First-principles data

## initially bare MgO(100), with O replaced by 2 F at 0.7 per nm², recoil ejection of MgF2 from the surface, kick along the outward normal to the group MgF2 as a whole with ligands that it shared with its neighbours, which has 4 Mg-O and 5 F-Mg bonds to the surface and whose Mg lies 1.41 Å below the highest atom, 1.41 nm² cell at 0 K, one trajectory after a recoil of 11.7 eV
r2SCAN molecular dynamics results
sphere-integrated magnetic moment on the MgF2 fragment after 8.86 fs: 0.00 Bohr magnetons
sphere-integrated magnetic moment on the MgF2 fragment after 18.44 fs: 0.00 Bohr magnetons
sphere-integrated magnetic moment on the MgF2 fragment after 28.82 fs: 0.00 Bohr magnetons
sphere-integrated magnetic moment on the MgF2 fragment after 41.1 fs: 0.00 Bohr magnetons
sphere-integrated magnetic moment on the MgF2 fragment after 57.71 fs: 0.00 Bohr magnetons
sphere-integrated magnetic moment on the MgF2 fragment after 78.86 fs: 0.00 Bohr magnetons